First-principles data

HfNbSe2Te2 (C2/m) | PET-MAD-S 1.6 (machine-learned potential) (remark: doubtful: it includes the strain energy of another functional's geometry) | E_form -1.0 eV per atom
monoclinic Sr₂SnF₈ (C2/m) | LDA (remark: doubtful: it includes the strain energy of another functional's geometry) | E_form -3.5 eV per atom
Ru2PtNiAl4 (P4mm) | r2SCAN | E_form -0.8 eV per atom
tetragonal MgSnO₂ (I4mm) | RPA@r2SCAN (remark: doubtful: it includes the strain energy of another functional's geometry) | E_form -2.0 eV per atom
tetragonal Pt₂Ni₉Ge (I4/mmm), I4/mmm configuration, 67% heteroatomic pairs | r2SCAN+rVV10 (remark: doubtful: it includes the strain energy of another functional's geometry) | E_form -0.1 eV per atom
tetragonal Sc₂ZrPd (P4/mmm) | MACE-MPA-0 (machine-learned potential) | E_form -0.4 eV per atom
orthorhombic Cu₂Te (Cmcm) | HSE06+D3(BJ) (remark: doubtful: it relaxed to a cell whose proportions differ from the given one's by over 8%) | E_form 0.0 eV per atom; vs experiment: Cu2Te (phase not stated): formation enthalpy = -10 kcal/mol (298 K)
hexagonal Nb₃GaC₂ (P6₃/mmc) | LDA (remark: doubtful: it includes the strain energy of another functional's geometry) | E_form -0.6 eV per atom